We ran r2SCAN on CrCo in Pm3̄m and found that its logarithmic volume derivative of the magnetic moment is 0.31 and its bulk modulus B is 232 GPa.